| Compound | Symmetry | Case | Functional | Calculated bandgap including spin-orbit coupling (negative if the bands overlap) [eV] |
|---|---|---|---|---|
| ordered Rb0.5Na0.5InTe2 | I422 | temperature: 300, doping: 20 | r2SCAN's bands with HSE06's correction to the gap (with spin-orbit coupling) | 1.52 |
| BiHgO2Br | C2/c | temperature: 300, doping: 18 | r2SCAN's bands with HSE06's correction to the gap (with spin-orbit coupling) | 2.71 |
| Ca2Pb intermetallic | Fm-3m | temperature: 300, doping: 20 | r2SCAN's bands with HSE06's correction to the gap (with spin-orbit coupling) | 0.71 |
| Na2GeB3 | R-3m | temperature: 300, doping: 20 | r2SCAN's bands with HSE06's correction to the gap (with spin-orbit coupling) | 1.66 |